Task: estimate the optB88-vdW//rev-vdW-DF2 result for dissociation of adsorbed Al(CH3)3I into Al(CH3)3* and I* on Al-terminated ZrAl3(110) (D0₂₃ structure) (remark: this method puts whole depositions too far uphill; an adsorbate has partly split).
Answer: reaction energy (each species adsorbed separately) -0.55 eV